Calculated properties

Within GGA-PBE, the scandium gallium aluminum nitride Sc2Ga2AlN5 (space group I4mm) is found to have an effective mass of electrons of 0.23 m₀.

Within GGA-PBEsol, HfGe3O8 (space group C2/m) (fixed TiGe3O8 cell) is found to have an effective mass of electrons of 0.32 m₀.

InGaO3 (space group R32) was studied in GGA-PBEsol, where its effective mass of electrons equals 0.18 m₀.

Within GGA-PBE, cubic perovskite RbPbCl3 (space group Pm-3m) (pressure: 1 GPa) is found to have an effective mass of electrons of 0.27 m₀.

the cadmium zinc bromide CdZnBr4 (space group P2/m) was studied in GLLB-SC, where its effective mass of electrons equals 0.31 m₀.

Within GGA-PBEsol, Mg2PI (space group P3m1) is found to have an effective mass of electrons of 0.19 m₀.

Within GGA-PBEsol, ScIn2GaO6 (space group R3) is found to have an effective mass of electrons of 0.27 m₀.

Within DFT-LDA, La2I3Br3 (space group P-6) is found to have an effective mass of electrons of 1.63 m₀.

In4Ga4S3Se5 (space group P3m1) was studied in PBE+D3, where its effective mass of electrons equals 0.12 m₀.

Within AM05, the hafnium zirconium titanium oxide HfZrTi2O8 (space group Cmm2) (+1% uniaxial deformation along [100], cell otherwise fixed) (remark: doubtful: the result may have an error that comes from the set-up or the analysis) is found to have an effective mass of electrons of 1.80 m₀.

Within GGA-PBEsol, the magnesium cadmium zinc sulfide Mg2CdZnS4 (space group Cm) is found to have an effective mass of electrons of 0.19 m₀.

GeSi2 (space group P3m1) was studied in r²SCAN, where its effective mass of electrons equals 0.27 m₀.

orthorhombic GeS (space group Pnma) (-1.2% biaxial strain in the (100) plane) was studied in GLLB-SC, where its effective mass of electrons equals 0.27 m₀.

the copper gallium indium oxide Cu2GaInO4 (space group P-3m1) was studied in GGA-PBEsol, where its effective mass of electrons equals 0.46 m₀.

InGa2N3 (space group I-4m2) (-1% uniaxial strain along [001]) was studied in GGA-PBEsol, where its effective mass of electrons equals 0.09 m₀.

ScSi2NbO8 (space group I-4m2) ((001) biaxial strain, ε∥ = +3.6%, ε⊥ = 0) was studied in GGA-PBE (remark: doubtful), where its effective mass of electrons equals 2.32 m₀.